First-principles data

GGA-PBEsol gives Al₃ScO₆ [Cm] a mean distance from Al to its 4 nearest neighbours of 1.881 Å. r²SCAN gives the B_C defect (site 2 of 2) in Si₃CGe₂ [Cm] (on 1 of 6 sublattice sites) a density of states within about 0.4 eV of the Fermi level of 0.076 states/eV per atom.